Simulation summary

* amorphous SiO2 with 4.1 Si-CH3 per nm², etch step (*O)3Si(CH3) + HF(g) + HF(g) → (*O)2SiF(CH3) + *OH + HF(g) (HF breaking the Si-O back bond, with a second HF as the proton's relay), at the Si that starts bonded to O at 1.61, O at 1.64, O at 1.66 and C at 1.84 Å, whose 1.66 Å bond breaks, 1.45 nm² cell: HSE06-D3(BJ)//r2SCAN+rVV10 with a CCSD(T) cluster correction (remark: not checked against measurements; may include the release of crowding strain; one patch of a glass that a learned potential made; one site of one small amorphous model) ΣE(isolated products) − ΣE(isolated reactants) -1.56 eV, final-state energy relative to the separated reactants (products still adsorbed) -1.86 eV
* the reaction NH3* + Cl* → NH2* + HCl* on Ir(111): optB88-vdW//rev-vdW-DF2 (remark: not checked against measurements) surface reaction energy ΔE, each adsorbate in its own cell 1.44 eV
* reaction Mo(C6H6)2* → Mo(cyclo[CCHCHCHCHCH])(C6H6)* + H* on Si-terminated Mo3Si(110): rev-vdW-DF2 (remark: this method puts whole depositions too far uphill) surface reaction energy ΔE, each adsorbate in its own cell -1.42 eV
* reaction Mo((CH3)3CN)2(N(CH3)2)* → Mo((CH3)3CN)2* + N(CH3)2* on Mo(321): r2SCAN+rVV10//rev-vdW-DF2 (remark: this method puts whole depositions too far uphill) surface reaction energy ΔE, each adsorbate in its own cell -1.34 eV
* the reaction CCCHCHCC* → CCCHCCC* + H* on Al/Ir-terminated IrAl(110): RPBE//rev-vdW-DF2 (remark: not checked against measurements) surface reaction energy ΔE, each adsorbate in its own cell 0.93 eV
* Zn(C2H5)* + H* → Zn* + C2H6* on the Ru(0001) surface: r2SCAN+rVV10//rev-vdW-DF2 (remark: this method puts whole depositions too far uphill) surface reaction energy ΔE, each adsorbate in its own cell -0.02 eV
* splitting of surface-bound C2H2 into 2 surface-bound CH fragments on rhodium(111) with a pre-existing boron coverage of 23.8 atoms per nm², slab cell with a surface area of 1.01 nm²: optB88-vdW//rev-vdW-DF2 (remark: not checked against measurements; the surface itself rearranges; the layer rearranges into a lower form than its reference; the layer has a lower arrangement that the search missed) surface reaction energy ΔE, each adsorbate in its own cell 0.09 eV
* otherwise clean 2×1 surface of fully strained Si0.5Ge0.5(001) on Si, in-plane strain −2.0%, reaction BH* → B* + H* (decomposition of an adsorbed fragment; the group's H moves to a surface Si atom that is two bonds from its site) bridging the two atoms of one dimer (Si and Si), in-plane supercell area 2.36 nm²: r2SCAN+rVV10 (remark: not checked against measurements; one random arrangement of the alloy) E_rxn 0.59 eV, reaction energy for forming the product at the most favorable site found 0.45 eV
* surface reaction SiClF* → SiCl* + F* on the Si-terminated IrSi(011) surface (axes b < a < c): RPBE//rev-vdW-DF2 (remark: not checked against measurements) surface reaction energy ΔE, each adsorbate in its own cell -0.12 eV
* PSG with a 1:8 P:Si atomic ratio (modeled as Si32P4O74), reaction Si-O + H2 → Si-H + H-O of one molecule with one Si-O bond, average of 3 typical bonds: PBE0-D3(BJ) on r2SCAN+rVV10 geometries (remark: the same calculation in r2SCAN+rVV10 missed its lab check on reaction energies; the glass is a bond-switching model) E(product) − E(empty glass) − E(free molecule) 1.24 eV
* reaction Si3H8* + Cl* → SiH3SiH2SiH2* + HCl* on Si-terminated C54-TiSi2(111) precovered with 10.3 Cl per nm², slab cell with a surface area of 1.36 nm²: optB88-vdW//rev-vdW-DF2 (remark: not checked against measurements; the surface itself rearranges; the layer rearranges into a lower form than its reference; an adsorbed state may be short-lived; it may split as it lands; the layer has a lower arrangement that the search missed; may include a further rebuilding of the surface) surface reaction energy ΔE, each adsorbate in its own cell 0.98 eV
* reaction Al(CH3CH(CH2)CH3)(EtCp)* → Al(EtCp)* + CH3CH(CH2)CH3* on Al/Ni-terminated NiAl(110): rev-vdW-DF2 (remark: this method puts whole depositions too far uphill) surface reaction energy ΔE, each adsorbate in its own cell -0.08 eV
* MoF3* → MoF2* + F* on the Mo/N-terminated β-Mo2N(001) surface: rev-vdW-DF2 (remark: this method puts whole depositions too far uphill) surface reaction energy ΔE, each adsorbate in its own cell 0.01 eV
* amorphous carbon-doped silicon oxide (SiCOH) with a methyl/Si molar ratio of unity (represented by Si22C22O33H66), reaction Si-CH3 + HF → Si-F + CH4 of one molecule with one Si-CH3 bond, for one 1.85 Å Si–C bond selected for low transition-state energy, attacked Si coordinated by 2 O and 2 C, leaving C by 3 H and 1 Si, at 111°, 111° and 113° to the breaking bond: rev-vdW-DF2 on r2SCAN+rVV10 geometries (remark: the same calculation in r2SCAN+rVV10 missed its lab check on reaction energies; the glass is a bond-switching model) reaction energy E_rxn (w.r.t. the isolated molecule and bare glass, by-product outgassed, negative if downhill) -1.51 eV
* reaction CH2N(CH)CHC(a) → CH2N(C)CHC(a) + H(a) on δ-Ni2Si(100), Ni termination, b < a < c axis convention: rev-vdW-DF2 (remark: not checked against measurements) surface reaction energy ΔE, each adsorbate in its own cell 0.41 eV
* carbon-doped oxide (SiCOH) with one CH3 for every three Si (amorphous Si30C10O55H30 model), reaction Si-CH3 + H2O → Si-OH + CH4 of one molecule with one Si-CH3 bond, for one 1.83 Å Si–C bond selected for low transition-state energy, attacked Si coordinated by 3 O and 1 C, leaving C by 3 H and 1 Si, at 109°, 111° and 113° to the breaking bond: r2SCAN on r2SCAN+rVV10 geometries (remark: the same calculation in r2SCAN+rVV10 missed its lab check on reaction energies; the glass is a bond-switching model) reaction energy E_rxn (w.r.t. the isolated molecule and bare glass, by-product outgassed, negative if downhill) -1.33 eV